| Compound | Space group | System | Functional | Result |
|---|---|---|---|---|
| Na4ZnGa12P10 | I-43m | - | r2SCAN | energy of formation -0.40 eV/atom |
| Zn2GeO4 | I-42d, #122 | (001) facet | r2SCAN | surface energy 1.25 J/m2 |